Calculated properties

Q: What does transition-state theory on rev-vdW-DF2//r2SCAN+rVV10 (no better than guessing on published processes) give for the initial uptake of (2,4-dimethylpentadienyl)(ethylcyclopentadienyl)ruthenium after the inhibitor butylphosphonic acid (100 Pa; a full layer wherever it stays) on bare Ru(0001) versus methylated amorphous SiO₂ (a model of SiOCH), with 2.8 Si-CH₃ and 1.4 OH per nm² (P_prec = 10 Pa) (remark: this method missed its lab check on sticking probabilities; first steps on ideal surfaces, not a film's selectivity; one patch of a glass that a learned potential made; the slab may have a lower form; this approach missed its lab check on selectivity; uptake on Ru(0001) may be too low; uptake on SiOCH is rough)?
A: The log10[uptake rate on Ru(0001) / uptake rate on SiOCH] at 150 °C is -67.7 and the log10[uptake rate on Ru(0001) / uptake rate on SiOCH] at 250 °C is -54.7.